According to r2SCAN-D4//rev-vdW-DF2, the sublimation 1/2 Ga2(C6H12NO)2(Me)4(s) → GaC8H18NO(g) (C6H12NO has SMILES CC([O-])=NC(C)(C)C) (molecular crystal, space group P-1, hypothetical packing copied from the Al analogue) (remark: the same calculation in rev-vdW-DF2 missed its lab check on differences between like compounds; a free molecule has an imaginary mode) has an energy of sublimation in the static-lattice approximation of 79.8 kJ mol⁻¹ and a molar enthalpy of sublimation at T = 298 K of 74.5 kJ mol⁻¹.
According to PBE0-D4//rev-vdW-DF2, solid Fe(tBu-amd)2 (molecular crystal, space group Aea2, 2 formula units per primitive cell) (remark: the same calculation in rev-vdW-DF2 missed its lab check on differences between like compounds) has an energy of sublimation in the static-lattice approximation of 109.1 kJ mol⁻¹, a molar enthalpy of sublimation at T = 298 K of 103.4 kJ mol⁻¹ and a dispersion component (D4) of the static energy of sublimation of 135.1 kJ mol⁻¹.
At the r2SCAN-D4//rev-vdW-DF2 level, the sublimation Nb2(C6H7P)4Cl8(s) → Nb2(C6H7P)4Cl8(g) (C6H7P has SMILES Pc1ccccc1) (molecular crystal, space group Pbca, 4 formula units per primitive cell) (remark: the same calculation in rev-vdW-DF2 missed its lab check on differences between like compounds) shows an energy of sublimation in the static-lattice approximation of 238.9 kJ mol⁻¹, an approximate solid-to-gas enthalpy change at 298 K (static energy change − 2RT) of 233.9 kJ mol⁻¹ and a dispersion component (D4) of the static energy of sublimation of 149.8 kJ mol⁻¹.
At the r2SCAN+rVV10//rev-vdW-DF2 level, solid Cu(C8H14NO)2 (C8H14NO has SMILES CC([O-])=CC(C)=NC(C)C) (molecular crystal, space group C2/c, 2 formula units per primitive cell) (remark: the same calculation in rev-vdW-DF2 missed its lab check on differences between like compounds) shows an energy of sublimation in the static-lattice approximation of 129.5 kJ mol⁻¹ and a molar enthalpy of sublimation at T = 298 K of 125.6 kJ mol⁻¹.
According to PBE0-D4//rev-vdW-DF2, the solid phase of Os(C₅H₅)₂ (molecular crystal, space group Pnma, 4 formula units per primitive cell, hypothetical packing copied from the Ru analogue) (remark: the same calculation in rev-vdW-DF2 missed its lab check on differences between like compounds) has an energy of sublimation in the static-lattice approximation of 88.4 kJ mol⁻¹, a molar enthalpy of sublimation at T = 298 K of 82.1 kJ mol⁻¹ and a dispersion component (D4) of the static energy of sublimation of 89.5 kJ mol⁻¹.
According to PBE0-D4//rev-vdW-DF2, NbOCl₃ sublimation (chain structure, space group P-421m, 4 formula units per primitive cell) (remark: the same calculation in rev-vdW-DF2 missed its lab check on differences between like compounds) has an energy of sublimation in the static-lattice approximation of 113.5 kJ mol⁻¹, a molar enthalpy of sublimation at T = 298 K of 109.3 kJ mol⁻¹ and a dispersion component (D4) of the static energy of sublimation of 67.2 kJ mol⁻¹.
According to PBE0-D4//rev-vdW-DF2, solid Al(C9H19N)(C3HF6O)3 (C9H19N has SMILES CC1(C)CCCC(C)(C)N1, C3HF6O has SMILES [O-]C(C(F)(F)F)C(F)(F)F) (molecular crystal, space group P21/c, 4 formula units per primitive cell, hypothetical packing copied from the In analogue) (remark: the same calculation in rev-vdW-DF2 missed its lab check on differences between like compounds) has an energy of sublimation in the static-lattice approximation of 108.2 kJ mol⁻¹, an approximate solid-to-gas enthalpy change at 298 K (static energy change − 2RT) of 103.2 kJ mol⁻¹ and a dispersion component (D4) of the static energy of sublimation of 110.6 kJ mol⁻¹.
At the PBE0-D4//rev-vdW-DF2 level, solid W(C16H20)H2 (C16H20 has SMILES CC(C)(c1ccc[cH-]1)C(C)(C)c1ccc[cH-]1) (molecular crystal, space group C2/c, 4 formula units per primitive cell, hypothetical packing copied from the Mo analogue) (remark: the same calculation in rev-vdW-DF2 missed its lab check on differences between like compounds) shows an energy of sublimation in the static-lattice approximation of 110.9 kJ mol⁻¹, an approximate solid-to-gas enthalpy change at 298 K (static energy change − 2RT) of 105.9 kJ mol⁻¹ and a dispersion component (D4) of the static energy of sublimation of 114.2 kJ mol⁻¹.
According to PBE0-D4//rev-vdW-DF2, solid Er(phen)(acac)3 (molecular crystal, space group P21/c, 4 formula units per primitive cell) (remark: the same calculation in rev-vdW-DF2 missed its lab check on differences between like compounds) has an energy of sublimation in the static-lattice approximation of 181.1 kJ mol⁻¹, an approximate solid-to-gas enthalpy change at 298 K (static energy change − 2RT) of 176.1 kJ mol⁻¹ and a dispersion component (D4) of the static energy of sublimation of 171.9 kJ mol⁻¹.
At the rev-vdW-DF2 level, Mo₂Cl₁₀ sublimation (molecular crystal, space group Pnma, 4 formula units per primitive cell) (remark: this method missed its lab check on differences between like compounds; the crystal's electronic state is unsure; this functional's sublimation energies depend on the pseudopotentials) shows an energy of sublimation in the static-lattice approximation of 139.8 kJ mol⁻¹, a molar enthalpy of sublimation at T = 298 K of 135.0 kJ mol⁻¹, a ΔE (crystal → unrelaxed gas-phase molecules) of 142.0 kJ mol⁻¹ and a conformational energy change from the in-crystal to the relaxed gas-phase geometry of -2.2 kJ mol⁻¹.
At the r2SCAN+rVV10//rev-vdW-DF2 level, the sublimation Al3(C4H9O)3Cl6(s) → Al3(C4H9O)3Cl6(g) (C4H9O has SMILES CCCC[O-]) (molecular crystal, space group P-1, 4 formula units per primitive cell, an ordered model of a disordered crystal) (remark: the same calculation in rev-vdW-DF2 missed its lab check on differences between like compounds) shows an energy of sublimation in the static-lattice approximation of 155.6 kJ mol⁻¹ and an approximate solid-to-gas enthalpy change at 298 K (static energy change − 2RT) of 150.7 kJ mol⁻¹.
According to rev-vdW-DF2, solid Cu(C5H2F7N2)2 (C5H2F7N2 has SMILES N=C(C(F)=C([NH-])C(F)(F)F)C(F)(F)F) (molecular crystal, space group P21/c, 2 formula units per primitive cell) (remark: this method missed its lab check on differences between like compounds; this functional's sublimation energies depend on the pseudopotentials) has an energy of sublimation in the static-lattice approximation of 123.0 kJ mol⁻¹, a molar enthalpy of sublimation at T = 298 K of 118.8 kJ mol⁻¹, a ΔE (crystal → unrelaxed gas-phase molecules) of 135.7 kJ mol⁻¹ and a conformational energy change from the in-crystal to the relaxed gas-phase geometry of -12.7 kJ mol⁻¹.